r²SCAN+rVV10 with HSE06 band edges gives the Zr3Te (110)/BaAgP (11-20) interface (remark: this method failed a lab check: a barrier's change between two metals on one substrate) an n-type Schottky barrier height of 0.20 eV and a p-type Schottky barrier height of 0.53 eV.
r²SCAN+rVV10 gives the HfSiS (001)/Na3PaF8 (001) interface (remark: this method failed a lab check: work of separation) an ideal work of separation of 0.23 J/m2.